Calculated properties

* Mn3Ir [Fm-3m]: r²SCAN unit-cell edge length a 6.179 angstrom, mass per unit volume 10.05 g/cm³, ⟨dNN⟩ 2.675 angstrom, mean bond length at the Mn site for 8-fold coordination 2.675 angstrom [measured: Mn3Ir (L12 (AuCu3 type), Pm-3m): density = 11070 kg/m³]
* LaZn2GeN [Cmcm]: r²SCAN unit-cell edge length a 3.877 angstrom, b-axis lattice constant 12.01 angstrom, unit cell dimension c 7.242 angstrom, mass per unit volume 7.021 g/cm³, ⟨dNN⟩ 2.242 angstrom, mean bond length at the N site for 2-fold coordination 1.995 angstrom
* TaAu5 [P4/mmm]: r²SCAN unit-cell edge length a 2.933 angstrom, unit cell dimension c 12.19 angstrom
* wurtzite ZnTe [P63mc], Fe substituting for Zn, 25% Fe: r²SCAN unit-cell edge length a 4.316 angstrom, unit cell dimension c 7.112 angstrom, average nearest-neighbor distance at the 4-coordinate dopant site 2.648 angstrom, volume change per atom 0.328 %